Calculated properties

Compound  Symmetry  System  Method  Remark  Result
Hf3Ta2S2Se8  Cm, #8  ultrathin sheet, 2 layers thick  rVV10  -  DOS within ~0.2 eV of E_F 0.376 states/eV per atom
MgLaSc2Pd4  R-3m, #166  -  PBEsol  -  DOS within ~0.2 eV of E_F 0.668 states/eV per atom; G_VRH 27.19 GPa; E_Hill 73.64 GPa; elastic stiffness coefficient c11 142.6 GPa; elastic stiffness coefficient c12 80.53 GPa; elastic stiffness coefficient c13 71.10 GPa
SrNi2Ga2(101) surface  I4/mmm, #139  11.5 Å thick film  r2SCAN+rVV10  -  DOS within ~0.2 eV of E_F 0.526 states/eV per atom
W3Mo2Ge2Si8(001) surface  C2/m, #12  11.4 Å thick film  r2SCAN  -  DOS within ~0.2 eV of E_F 0.433 states/eV per atom
CaCuAl  I4/mmm  -  r2SCAN  -  DOS within ~0.2 eV of E_F 0.324 states/eV per atom
HfPd2P2  P-3m1, #164  -  r2SCAN-L  -  DOS within ~0.2 eV of E_F 0.636 states/eV per atom
H2V2O5(100) surface  C2/m, #12  6.0 Å thick film  PBEsol+SOC  -  DOS within ~0.2 eV of E_F 0.351 states/eV per atom; largest local spin magnetic moment μ_spin 0.993 μB; largest absolute orbital contribution to an atom's magnetic moment 0.015 μB
TiNbMnRu(110) surface  P4mm, #99  6.4 Å thick film  r2SCAN  doubtful  DOS within ~0.2 eV of E_F 0.734 states/eV per atom; spin polarization around the Fermi energy -27.39 %; largest local spin magnetic moment μ_spin 3.387 μB